Calculated properties

reaction Ru(dmpd)2* → Ru(dmpd)* + dmpd* on Ru(10-15), dmpd: 2,4-dimethylpentadienyl by RPBE//rev-vdW-DF2 (remark: DFT didn't follow the whole path) → activation barrier from the adsorbed reactant 0.14 eV, energy of the transition state relative to the gas-phase reactant -1.14 eV